{"formula": "Pd2CuSn", "sg": "P4/mmm", "case": "neutral Cu vacancy, 32-atom cell", "xc": "DFT (r2SCAN)", "average nearest-neighbor outward relaxation at the defect site [Å]": -0.013, "maximum host-atom displacement [Å]": 0.080}
{"formula": "Sc4PtZn2Ga", "sg": "R-3m, No. 166", "case": "neutral Sc antisite on the Zn site (Sc_Zn), supercell size: 32 atoms", "xc": "DFT (r2SCAN)", "average nearest-neighbor outward relaxation at the defect site [Å]": 0.117, "maximum host-atom displacement [Å]": 0.211}
{"formula": "V10Si6C", "sg": "P-31m, No. 162", "case": "neutral C antisite on the Si site (C_Si), supercell size: 34 atoms", "xc": "DFT (r2SCAN)", "average nearest-neighbor outward relaxation at the defect site [Å]": -0.072, "maximum host-atom displacement [Å]": 0.169}
{"formula": "Al5P2AsSb2", "sg": "Imm2, No. 44", "case": "neutral As antisite on the P site (As_P), supercell size: 70 atoms", "xc": "hybrid DFT (HSE06)", "average nearest-neighbor outward relaxation at the defect site [Å]": 0.067, "maximum host-atom displacement [Å]": 0.075}
{"formula": "Ti2Ir6B", "sg": "P4/mmm, No. 123", "case": "neutral Ir antisite on the Ti site (Ir_Ti), supercell size: 36 atoms", "xc": "DFT (r2SCAN)", "average nearest-neighbor outward relaxation at the defect site [Å]": 0.015, "maximum host-atom displacement [Å]": 0.071}
{"formula": "FeCo2", "sg": "R3m, No. 160", "case": "neutral Co antisite on the Fe site (Co_Fe) (6-fold site), supercell size: 24 atoms", "xc": "DFT (PBEsol)", "average nearest-neighbor outward relaxation at the defect site [Å]": 0.000, "maximum host-atom displacement [Å]": 0.016}
{"formula": "Hf2ZrCr2N5", "sg": "R-3m, No. 166", "case": "neutral N vacancy (V_N) (next to 6 Cr), supercell size: 40 atoms", "xc": "DFT (PBEsol)", "average nearest-neighbor outward relaxation at the defect site [Å]": 0.063, "maximum host-atom displacement [Å]": 0.067}
{"formula": "BaSrNCl", "sg": "R3m", "case": "neutral Ba vacancy, 28-atom cell", "xc": "hybrid DFT (HSE06)", "average nearest-neighbor outward relaxation at the defect site [Å]": 0.284, "maximum host-atom displacement [Å]": 0.306}
{"formula": "Sr4Fe3IrSi4", "sg": "P-4m2, No. 115", "case": "neutral Fe vacancy (V_Fe) (site 1 of 3), supercell size: 24 atoms", "xc": "DFT (r2SCAN)", "average nearest-neighbor outward relaxation at the defect site [Å]": -0.076, "maximum host-atom displacement [Å]": 0.088}
{"formula": "Ga5AlP4As2", "sg": "Cm, No. 8", "case": "neutral As vacancy (V_As), supercell size: 36 atoms", "xc": "DFT (r2SCAN)", "average nearest-neighbor outward relaxation at the defect site [Å]": -0.195, "maximum host-atom displacement [Å]": 0.474}
{"formula": "Hf2TaPt9", "sg": "P4/mmm, No. 123", "case": "neutral Hf vacancy (V_Hf), supercell size: 24 atoms", "xc": "DFT (r2SCAN)", "average nearest-neighbor outward relaxation at the defect site [Å]": -0.020, "maximum host-atom displacement [Å]": 0.152}
{"formula": "Ga4PAs3", "sg": "P3m1", "case": "neutral P-on-Ga antisite (site 6 of 8), 48-atom cell", "xc": "DFT (r2SCAN)", "average nearest-neighbor outward relaxation at the defect site [Å]": 0.068, "maximum host-atom displacement [Å]": 0.146}
{"formula": "Sr2PbSnO6", "sg": "P2_1/c, No. 14", "case": "neutral Pb antisite on the Sn site (Pb_Sn), supercell size: 40 atoms", "xc": "DFT (r2SCAN)", "average nearest-neighbor outward relaxation at the defect site [Å]": 0.077, "maximum host-atom displacement [Å]": 0.106}
{"formula": "Ba2CdSe2F2", "sg": "P-4m2, No. 115", "case": "neutral Ba vacancy (V_Ba), supercell size: 28 atoms", "xc": "DFT (r2SCAN)", "average nearest-neighbor outward relaxation at the defect site [Å]": 0.282, "maximum host-atom displacement [Å]": 0.288}
{"formula": "Au7CuSn8", "sg": "P-3m1, No. 164", "case": "neutral Au vacancy (V_Au) (site 2 of 4), supercell size: 48 atoms", "xc": "DFT (r2SCAN)", "average nearest-neighbor outward relaxation at the defect site [Å]": -0.117, "maximum host-atom displacement [Å]": 0.136}
{"formula": "Ga7AlP7As", "sg": "Cm, No. 8", "case": "neutral P vacancy (V_P) (site 6 of 7), supercell size: 32 atoms", "xc": "DFT (r2SCAN)", "average nearest-neighbor outward relaxation at the defect site [Å]": -0.114, "maximum host-atom displacement [Å]": 0.407}
{"formula": "In6N3PAs2", "sg": "Cm, No. 8", "case": "neutral P antisite on the N site (P_N) (site 1 of 3), supercell size: 36 atoms", "xc": "DFT (r2SCAN)", "average nearest-neighbor outward relaxation at the defect site [Å]": 0.287, "maximum host-atom displacement [Å]": 0.357}
{"formula": "NaRhSe2", "sg": "R-3m", "case": "neutral Se-on-Rh antisite, 28-atom cell", "xc": "DFT (r2SCAN)", "average nearest-neighbor outward relaxation at the defect site [Å]": 0.169, "maximum host-atom displacement [Å]": 0.171}
{"formula": "SbBrCl3", "sg": "P1, No. 1", "case": "neutral Cl antisite on the Br site (Cl_Br) (site 1 of 2), supercell size: 30 atoms", "xc": "r²SCAN+D3(BJ)", "average nearest-neighbor outward relaxation at the defect site [Å]": 0.006, "maximum host-atom displacement [Å]": 0.075}
{"formula": "CsIn5S8", "sg": "C2/m, No. 12", "case": "neutral S vacancy (V_S) (site 4 of 4), supercell size: 28 atoms", "xc": "DFT (r2SCAN)", "average nearest-neighbor outward relaxation at the defect site [Å]": -0.228, "maximum host-atom displacement [Å]": 0.559}
{"formula": "V4PS8", "sg": "F-43m, No. 216", "case": "neutral vanadium vacancy (Vac_V), supercell size: 26 atoms", "xc": "DFT (PBEsol)", "average nearest-neighbor outward relaxation at the defect site [Å]": 0.003, "maximum host-atom displacement [Å]": 0.172}
{"formula": "Cd3Ga2GeO8", "sg": "Cm, No. 8", "case": "neutral Ga antisite on the Cd site (Ga_Cd) (site 1 of 3), supercell size: 28 atoms", "xc": "DFT (r2SCAN)", "average nearest-neighbor outward relaxation at the defect site [Å]": -0.281, "maximum host-atom displacement [Å]": 0.625}
{"formula": "YScAgIn", "sg": "F-43m", "case": "neutral Sc-on-Y antisite, 32-atom cell", "xc": "DFT (r2SCAN)", "average nearest-neighbor outward relaxation at the defect site [Å]": -0.124, "maximum host-atom displacement [Å]": 0.172}
{"formula": "YCuSi", "sg": "P-6m2, No. 187", "case": "neutral Si vacancy (V_Si), supercell size: 36 atoms", "xc": "DFT (r2SCAN)", "average nearest-neighbor outward relaxation at the defect site [Å]": -0.032, "maximum host-atom displacement [Å]": 0.055}
{"formula": "LaNiO3", "sg": "Imma", "case": "neutral O vacancy (5-fold site), 40-atom cell", "xc": "DFT (r2SCAN)", "average nearest-neighbor outward relaxation at the defect site [Å]": 0.039, "maximum host-atom displacement [Å]": 0.154}
{"formula": "Hf6NbC7", "sg": "R-3m, No. 166", "case": "neutral C vacancy (V_C) (site 4 of 4), supercell size: 42 atoms", "xc": "DFT (r2SCAN)", "average nearest-neighbor outward relaxation at the defect site [Å]": 0.100, "maximum host-atom displacement [Å]": 0.100}
{"formula": "LaSnSe", "sg": "P4/nmm, No. 129", "case": "neutral La vacancy (V_La), supercell size: 24 atoms", "xc": "DFT (r2SCAN)", "average nearest-neighbor outward relaxation at the defect site [Å]": 0.066, "maximum host-atom displacement [Å]": 0.224}
{"formula": "BaZnCl4", "sg": "Pbcn, No. 60", "case": "neutral Ba vacancy (V_Ba), supercell size: 24 atoms", "xc": "DFT (r2SCAN)", "average nearest-neighbor outward relaxation at the defect site [Å]": 0.025, "maximum host-atom displacement [Å]": 0.269}
{"formula": "Nb3WMo2", "sg": "Cmmm, No. 65", "case": "neutral Nb antisite on the Mo site (Nb_Mo), supercell size: 24 atoms", "xc": "DFT (r2SCAN)", "average nearest-neighbor outward relaxation at the defect site [Å]": 0.027, "maximum host-atom displacement [Å]": 0.029}
{"formula": "hexagonal Ge2Bi2Te5", "sg": "P-3m1, No. 164", "case": "neutral Te vacancy (V_Te) (next to 3 Ge), supercell size: 36 atoms", "xc": "r²SCAN+rVV10", "average nearest-neighbor outward relaxation at the defect site [Å]": 0.122, "maximum host-atom displacement [Å]": 0.385}
{"formula": "BaMgSiS4", "sg": "P2_1/m, No. 11", "case": "neutral Mg vacancy (V_Mg), supercell size: 28 atoms", "xc": "hybrid DFT (HSE06)", "average nearest-neighbor outward relaxation at the defect site [Å]": 0.052, "maximum host-atom displacement [Å]": 0.781}
{"formula": "ZrW2MoS8", "sg": "Cm, No. 8", "case": "neutral S vacancy (V_S) (site 4 of 4), supercell size: 24 atoms", "xc": "r²SCAN+D3(BJ)", "average nearest-neighbor outward relaxation at the defect site [Å]": 0.102, "maximum host-atom displacement [Å]": 0.182}